Simulation summary

When the reaction Ru(C2H5)Cp(CO)2(g) + 6 H2(g) + NH3(g) → Ru(s) + HCN(g) + 2 CO(g) + 6 CH4(g) is calculated with CCSD(T) with measured sublimation enthalpies, the change in enthalpy on reaction, ΔH, at 298 K is -2.90 eV.